DFT results

freestanding (110)-oriented tetragonal HfO<sub>2</sub> (P42/nmc) thin film with a thickness of 6 cation layers, hkl in the 3.6 × 3.6 × 5.2 Å cell setting, 1 HF/26 Å² adsorbed on each face by r²SCAN+rVV10 (remark: not checked against measurements; it may have no barrier to the lower form; only metastable) → surface energy (mean of both faces, relative to the crystal and free HF at 0 K) 0.69 J/m², energy relative to the bulk monoclinic (P21/c) phase and free HF at 0 K 315.2 meV per cation, energy above the lowest structure found for this film 201 meV per cation
substrate-free ZrO<sub>2</sub> film 8 cation layers thick, cut parallel to the (110) plane of the monoclinic P21/c crystal, adsorbate density 4 H<sub>2</sub>O/39 Å² on each face by LDA on r²SCAN+rVV10 geometries (remark: the same calculation in r2SCAN+rVV10 missed its lab check) → surface energy (mean of both faces, relative to the crystal and free H2O at 0 K) -1.10 J/m², energy change from the bare film (per H2O taken up, negative if favorable) -1.603 eV